Al₂GaAs₃ (Cmc2₁) by r2SCAN+rVV10 => hole eff. mass (directional harmonic avg.) 0.274 m_0, shear modulus (VRH average) 44.35 GPa, Young's modulus (Voigt–Reuss–Hill average) 111.5 GPa, ω_max(Γ) of the simulation cell 362.3 cm-1